Calculated properties

InMg3Sc2 (space group Fmmm)
functional: r2SCAN
average Bader volume of Sc: 17.6 Å3
average Bader volume of Mg: 12.5 Å3
average Bader volume of In: 45.3 Å3

BeYbH4 (space group C2/c)
functional: r2SCAN
average Bader volume of Yb: 15.4 Å3
average Bader volume of Be: 2.0 Å3
average Bader volume of H: 8.9 Å3

Ga2AgLa (space group Cmcm)
functional: r2SCAN
average Bader volume of La: 22.6 Å3
average Bader volume of Ag: 22.1 Å3
average Bader volume of Ga: 20.5 Å3

Cu2Pd4Fe3 (space group C2/m)
functional: r2SCAN
average Bader volume of Fe: 11.0 Å3
average Bader volume of Pd: 15.8 Å3
average Bader volume of Cu: 12.2 Å3